1. LiO (P42/mnm): r2SCAN power reflection coefficient at 589 nm 5.608 %, real refractive index (589 nm) 1.621, k (589 nm) 0.000, real refractive index (193 nm) 1.878, k (193 nm) 0.008
2. CaBiO2I (I4mm): HSE06+BSE power reflection coefficient at 589 nm 19.65 %, real refractive index (589 nm) 2.592
3. Rb2NaAsCl6 (No. 225): G0W0+BSE power reflection coefficient at 589 nm 9.670 %, real refractive index (589 nm) 1.903
4. BiTaO4 (No. 5): HSE06+BSE power reflection coefficient at 589 nm 17.64 %, real refractive index (589 nm) 2.448